r2SCAN+rVV10 gives F-43m BeS(110)/Pcca BiGaO3(100) a work of separation W_sep of 1.16 J/m2, a shortest interfacial contact distance of 1.56 Å and a potential step due to the interface dipole of 1.84 eV.
r2SCAN+rVV10 gives P31c Si3N4(10-10)/Fd-3m MgAl2O4(110) a work of separation W_sep of 3.03 J/m2, a shortest interfacial contact distance of 1.64 Å and a potential step due to the interface dipole of 2.46 eV.
r2SCAN+rVV10 gives F-43m ZnS(100)/Fm-3m RbCl(100), fit 2 a work of separation W_sep of 0.381 J/m2, a shortest interfacial contact distance of 2.36 Å and a potential step due to the interface dipole of 1.44 eV.
r2SCAN+rVV10 predicts that F-43m ZnTe(110)/Fm-3m Na2Se(110), fit 2 has a work of separation W_sep of 0.312 J/m2, a shortest interfacial contact distance of 2.47 Å and a potential step due to the interface dipole of 1.03 eV.
r2SCAN+rVV10 predicts that C2/m As2Te3(001)/I-42m Cu2WS4(001) has a work of separation W_sep of 0.268 J/m2, a shortest interfacial contact distance of 3.21 Å and a potential step due to the interface dipole of 0.00766 eV.
r2SCAN+rVV10 gives Fd-3m ZnAl2O4(110)/P42/mnm SnO2(100) a work of separation W_sep of 2.06 J/m2, a shortest interfacial contact distance of 1.78 Å and a potential step due to the interface dipole of 0.0469 eV.
r2SCAN+rVV10 predicts that Fm-3m Au(111)/F-43m AlP(110), fit 3 (remark: this method failed a lab check: work of separation) has a work of separation W_sep of 1.47 J/m2.
r2SCAN+rVV10 gives Ni(001) on Al2O3(100) (β-gallia structure) (remark: this method failed a lab check: a work of adhesion's change between two substrates) a work of separation W_sep of 0.910 J/m2, a work of adhesion (lesser of the work of separation and twice the metal surface energy) of 0.907 J/m2 and a θc of 134 °. Experiment gives Ni on Al2O3 a work of adhesion of 0.435 J/m² (polycrystal, sintered at 1000 C in H2).
r2SCAN+rVV10 gives I-42d CuAlSe2(103)/Cm AlGa3N4(010) [wurtzite (11-20)] a work of separation W_sep of 1.15 J/m2, a shortest interfacial contact distance of 1.86 Å and a potential step due to the interface dipole of 1.29 eV.
r2SCAN+rVV10 gives P63/mmc Ti3Al(0001)/P-3m1 Ho2O2Se(0001), fit 2 (remark: this method failed a lab check: work of separation) a work of separation W_sep of 2.07 J/m2.
r2SCAN+rVV10 predicts that I-42d AgGaSe2(101)/Cmc21 Cs2Se3(110) has a work of separation W_sep of 0.386 J/m2, a shortest interfacial contact distance of 2.45 Å and a potential step due to the interface dipole of 1.26 eV.
r2SCAN+rVV10 gives R-3m Bi2Te2Se(0001) on P-3m1 Ag2BaS2(0001) a work of separation W_sep of 0.517 J/m2, a shortest interfacial contact distance of 2.85 Å and a potential step due to the interface dipole of -0.472 eV.
r2SCAN+rVV10 predicts that R32 Ni3S2(10-11)/I41/a BaMoO4(001) (remark: this method failed a lab check: work of separation) has a work of separation W_sep of 0.816 J/m2.
r2SCAN+rVV10 gives P63/mmc AlTi4N3(0001) on Imma SiB3(110) (remark: this method failed a lab check: work of separation) a work of separation W_sep of 4.14 J/m2.
r2SCAN+rVV10 predicts that F-43m GaAs(111)A/R-3c Al2O3(0001), fit 2 has a work of separation W_sep of 0.974 J/m2, a shortest interfacial contact distance of 2.17 Å and a potential step due to the interface dipole of 1.35 eV.
r2SCAN+rVV10 gives Fm-3m CaO(100) on Fm-3m NaF(100) a work of separation W_sep of 0.286 J/m2, a shortest interfacial contact distance of 2.65 Å and a potential step due to the interface dipole of 0.392 eV.
r2SCAN+rVV10 gives I41md TaP(101)/I4mm Pb2ZrTiO6(100) [perovskite (110)] (remark: this method failed a lab check: work of separation) a work of separation W_sep of 2.20 J/m2.
r2SCAN+rVV10 predicts that Pnma PtSi(100)/Fm-3m TiC(100) has a work of separation W_sep of 2.74 J/m2, a shortest interfacial contact distance of 1.85 Å and a Φ(film) − Φ(substrate) of 0.449 eV.
r2SCAN+rVV10 gives Cc Cu2SiSe3(010)/F-43m ZnTe(110) a work of separation W_sep of 0.184 J/m2, a shortest interfacial contact distance of 2.40 Å and a potential step due to the interface dipole of 0.196 eV.
r2SCAN+rVV10 predicts that P63/mmc Mg(0001)/P21/c Pd7Se2(100) has a work of separation W_sep of 2.76 J/m2, a shortest interfacial contact distance of 2.55 Å and a Φ(film) − Φ(substrate) of -1.29 eV.
r2SCAN+rVV10 predicts that P21/c Pd7Se2(001)/P63mc ZnO(11-20) (remark: this method failed a lab check: work of separation) has a work of separation W_sep of 1.25 J/m2.
r2SCAN+rVV10 gives Pm-3m MgAu(110)/R-3c IrF3(10-11) (remark: this method failed a lab check: work of separation) a work of separation W_sep of 3.00 J/m2.
r2SCAN+rVV10 predicts that P4/mmm TiAlN2(001) [rock salt (100)]/I-42d AgAlSe2(103) (remark: this method failed a lab check: work of separation) has a work of separation W_sep of 1.25 J/m2.
r2SCAN+rVV10 gives Fd-3m YIr2(110)/Fm-3m Cu(100), fit 4 a work of separation W_sep of 3.70 J/m2, a shortest interfacial contact distance of 2.42 Å and a Φ(film) − Φ(substrate) of 0.0842 eV.